Simulation summary

interstitial O in the subsurface of Al/Co-terminated CoAl(110), most favorable subsurface site in the 2.15–4.3 Å depth range for the most weakly adsorbed atom at a coverage of 4.4 O atoms per nm² (3 per supercell), the rest left on the surface by RPBE on rescaled rev-vdW-DF2 geometries (remark: the same calculation in rev-vdW-DF2 missed its lab check on pure metals; magnetic, but relaxed without spin) => relative energy vs. surface O 3.15 eV
sapphire (alumina), Ni in an interstitial position, spin magnetic moments of 2 and 1 μB in charge states +2 and +1, respectively by DFT-r2SCAN (remark: such values missed their lab check) => emission bandwidth at 0 K for electron capture by a center of charge +2 0.76 eV, 0 K emission peak width (FWHM) for capture of a VBM hole by the +1 charge state 0.79 eV
adsorbed CHCHCH on Si–Ti-terminated C54-TiSi2(131) (lattice constants ordered a < b < c) by optB88-vdW//rev-vdW-DF2 (remark: the same calculation in rev-vdW-DF2 missed its lab check) => formation energy referenced to gas-phase CH4 and H2 2.37 eV
3C-silicon carbide (#216), C antisite on the Si site adjacent to a C antisite on the Si site, charge-state-specific ground-state geometry by DFT-HSE06 (remark: the pair may not be bound; not checked against measurements) => lowest principal value of the force dipole tensor at defect charge q = 0 (positive when it dilates the crystal) -29.7 eV, P2 (q = 0), elastic dipole tensor eigenvalue with P1 ≤ P2 ≤ P3 (positive for expansion) -28.9 eV, highest principal component of the elastic dipole tensor, P_max (charge state 0, positive for expansion of the host) -27.6 eV
an extra Ni atom in borophosphosilicate glass with three B and two P to 14 Si, charge +1, mean over cells by DD-PBE0 on r²SCAN geometries (remark: not checked against measurements; the glass is a bond-switching model) => diffusion barrier for 10 Å of travel starting at the global-minimum site 1.91 eV
the first transition state in the aqueous cleavage of the Si-Si bond of Si(SiH3)(OH)2-SiH3 (a cluster model of silicon) by HF, 1 further explicit water, etchant at 1 mol/L, associative path; at this point: Si-F forms and 2 H transfers by ωB97M-V/SMD//B3LYP-D4 => Wiberg bond index of the Si–Si bond to the leaving group 0.93, charge of the central Si in Knizia's intrinsic atomic orbital scheme 1.11 e, IAO charge on the leaving Si 0.34 e, Wiberg bond index (WBI) for the incipient Si–F bond 0.30
wurtzite GaN (P63mc), Mn on Ga's site next to interstitial Li, charge 0, spin 5/2, about Cs symmetry, nucleus: Ga with 4 N at 1.90 to 1.96 Å, 3.09 Å from the atom with the most spin, mean of 2 alike by PBEsol on HSE06 geometries (remark: the isotropic part lacks core polarization) => ⁶⁹Ga isotropic hyperfine coupling 14.5 MHz, ⁶⁹Ga anisotropic hyperfine parameter b (A∥ = a + 2b) 0.79 MHz
α-cristobalite SiO2(101) slab bearing 4.9 single silanols (≡Si-OH) per square nanometer of surface, band of the antisymmetric C-H stretch of CH3 bonded to C (6 modes per cell) at the reacting site after the step O-HfCl3* + tBuOH → O-HfCl2(OtBu)* + HCl (earlier: HfCl4 binds at O-H and loses Cl as HCl), cell area 1.6 nm² by r²SCAN+rVV10 (remark: such values missed their lab check in r2SCAN+rVV10; the product may have lower forms) => ω_harm (intensity-weighted mean) 3100 cm^-1, fundamental frequency in the Morse oscillator model 2973 cm^-1, harmonic frequency ω of the deuterated analog (D for H) 2296 cm^-1
amorphous InGaZnO4 (cooled at 3 K/ps), Ga atom (bonded to 4 O; 3.71 Å from the defect) at an O vacancy holding one H (charge -1; as H on metal; the missing O was bonded to 1 In, 1 Ga and 1 Zn; nearest metals Zn at 1.7 Å, In at 2.0 Å, Ga at 2.6 Å, Ga at 3.4 Å and Ga at 3.6 Å) by HSE06 on r²SCAN geometries (remark: such values missed their lab check; a learned potential made the glass; metals trap two of the electrons, and in HSE06 such forms are almost never as stable as charge +1) => ⁷¹Ga quadrupolar coupling constant C_Q -27.5 MHz
bare rutile GeO2(110), etch step CH3F(g) → CH3 (on 1 O) + F (on 1 Ge) (CH3F breaking its C-F bond), 1.07 nm² cell by transition-state theory on HSE06-D3(BJ)//r²SCAN+rVV10 (remark: not checked against measurements; sensitive to the slab's thickness) => log₁₀ of the barrier-crossing rate (s⁻¹ per free site) from the gas phase at 250 °C and 1 Torr -7.7, log₁₀ of the barrier-crossing rate (s⁻¹ per free site) from the gas phase at 600 °C and 1 Torr -3.5, log10 of the rate constant in s⁻¹ for reaction from the adsorbed state at 25 °C -15.2, log10 of the rate constant in s⁻¹ for reaction from the adsorbed state at 250 °C -3.3, log10 of the rate constant in s⁻¹ for reaction from the adsorbed state at 600 °C 3.2
reaction Cu(P(CH3)3)(acac)* → Cu(P(CH3)3)* + acac* on Al-terminated θ-CuAl2(001) precovered with 21.9 Cu per nm², 1.83 nm² cell, acac: acetylacetonate by harmonic transition-state theory on r²SCAN+rVV10//rev-vdW-DF2 (remark: the same calculation in rev-vdW-DF2 missed its lab check on clean surfaces' barriers; the surface itself rearranges; a bond is so stretched that an adsorbate may be little more than its pieces; the layer rearranges into a lower form than its reference; an adsorbed state may be short-lived; it may split as it lands; the saddle has no imaginary mode on a rigid slab; counts from the reactant's rearranged layer; the layer is metastable; may be too fast, as any rise to the separated fragments isn't counted) => 200 °C forward rate constant, log10(k/s⁻¹) 8.8, 300 °C forward rate constant, log10(k/s⁻¹) 9.4, 400 °C forward rate constant, log10(k/s⁻¹) 9.9
carbon (C) (#227), Cu in an interstitial position, 1 × 10²⁰ cm⁻³ defects in the -2 charge state, 1 unpaired electron each, excluding scattering by free carriers by HSE06 (partly with r²SCAN force constants) + T-matrix and Boltzmann transport (remark: the same calculation in r2SCAN missed its lab check on dopants that give free carriers; leaves out scattering by the defect's spin or reorientation; from a small supercell, whose images affect the defect strongly) => lattice thermal conductivity κL at 300 K for a boundary mean free path of 20 nm 55.6 W/(m·K), lattice thermal conductivity κL at 300 K for a boundary mean free path of 100 nm 125 W/(m·K), lattice thermal conductivity κL at 300 K for a boundary mean free path of 1000 nm 199 W/(m·K)